## ZrFeAl (Imma), transition: Curie
r2SCAN disordered spins results
mean-field T_C from the disordered local moment (DLM) state: 1357 K

## Ti2CO(101) (I4_1/amd, no. 141)
DFT-r2SCAN results
surface energy γ: 1.82 J/m2

## Sc2MgO (P63/mmc)
r2SCAN+rVV10 results
ρ: 3.13 g/cm^3
decomposition energy ΔE_d (compound minus competing phases): 67 meV per atom
cohesion energy: 4.87 eV/atom
electronic DOS g(E_F): 0.66 per eV per atom

## Zn2K2O3 (P2_1/c, no. 14), point defect P(i)
r2SCAN, against HSE06's band edges results
E_C − E_D: 0.90 eV
acceptor level above the VBM: 2.28 eV
trap depth of the deepest defect level, relative to the nearest band edge: 1.14 eV

## BeTl2Cl4 (P2_1/m, no. 11)
r2SCAN+rVV10 results
bulk elastic modulus: 19 GPa

## SnGeF6 (Fm-3m)
r2SCAN, harmonic results
frequency of the lowest-lying optic mode at the Brillouin-zone centre (r²SCAN, imaginary taken as negative): -42 1/cm
highest zone-centre mode frequency from r²SCAN, neglecting LO–TO splitting: 622 1/cm
softest cell-doubling zone-boundary phonon in r2SCAN (imaginary frequencies given as negative): -62 1/cm
r2SCAN most negative phonon frequency (0 if no imaginary modes): -62 1/cm
maximum phonon frequency (r2SCAN): 648 1/cm

## TaScN2(10-10) (P6_3/mmc, no. 194)
the study of adsorption in BEEF-vdW (on RPBE's structures) results
σ_BEEF-vdW(ΔE_ads(O)): 0.20 eV

## La3IrGe2 (Pnma), (100) surface
DFT-PBEsol results
electron work function: 2.96 eV

## monoclinic tridymite (SiO2) (Cc, no. 9), point defect C(i)
DFT-r2SCAN results
remark: with one O atom pushed out of its site
ΔV on adding one C atom: 15.3 Å³

## BaYCuSe3 (Cmcm), (130) surface
DFT-r2SCAN results
IP: 4.13 eV

## Be2MgTe3 (Cc, no. 9)
DFT-r2SCAN results
ε_∞ (r2SCAN): 6.28

## Co2Be (I4/mmm)
DFT-r2SCAN results
ρ: 7.48 g/cm^3
decomposition energy ΔE_d (compound minus competing phases): 12 meV per atom
cohesion energy: 4.52 eV/atom
electronic DOS g(E_F): 0.49 per eV per atom